Computed values

MgCrO$_4$ (magnesium chromate(VI)) (Cmcm), Fe$_{Mg}$ center by r²SCAN with HSE06 band edges (remark: further charges may be stable) => (2+/+) charge transition level above the VBM 0.11 eV, (2+/+) charge transition level below the CBM 3.67 eV, (+/0) charge transition level above the VBM 2.44 eV, (+/0) charge transition level below the CBM 1.35 eV
GaNb$_3$O$_9$(110) surface (Pmc2$_1$), outermost layer 2 O, subsurface Ga and O, from the bulk band edges by DFT-r2SCAN => ionization potential 7.75 eV